{"compound": "Cs3RbBr4", "space_group": "Cmmm", "system": "substitutional Te on the Br site (next to 5 Cs and 1 Rb), 1 in 16", "method": "vdW-DF2", "total spin moment m_s of the cell [μB]": 1}